PBEsol predicts that a neutral vacant gallium site (Va_Ga) (site 3 of 5) in monoclinic Ga5N2P2Sb [Cm, no. 8] (30 atoms per supercell, pure elements as reference) has a formation energy of 2.39 eV. Measurements on undoped AgInO2 (R-3m) find a band gap of 2.0 eV. HSE06 gives indium-site scandium (Sc_In) in 3R-silver indium oxide (1 out of 7) a calculated widest gap near the Fermi level of 1.942 eV and a calculated gap between filled and empty levels of 1.942 eV. r2SCAN gives CdSn5Te5S [Cm] (remark: doubtful: the cell and its end members may not have kept one structure) an energy of mixing from CdSn5Te6 and CdSn5S6 in the C2/m structure of 8.629 meV/atom. PBEsol gives tetragonal Mg4Au3Ga [P4/mmm, no. 123] a density of states within about 0.4 eV of the Fermi level of 0.310 states/eV per atom. PBEsol predicts that tetragonal Rb2AgBiCl6 (rubidium silver bismuth chloride) [I4/m, no. 87] has a formation energy of -1.36 eV per atom. r²SCAN+rVV10 gives a sheet of orthorhombic CoTeBr [Pmmn, no. 59] (1L) a work function of 5.99 eV. PET-MAD-S 1.6 (machine-learned potential) predicts that the (11-20) surface of SrCuGe [P-6m2] (6.2 Å film) has a surface energy of 0.97 J/m². PBEsol+DMFT gives carbon-site selenium (Se_C) (next to 6 Cr) in trigonal TaCrGaC [P-3m1, no. 164] (1 out of 8) a largest lasting moment of a d shell in the paramagnet of 0.695 μB and a largest instantaneous moment of a d shell of 2.082 μB.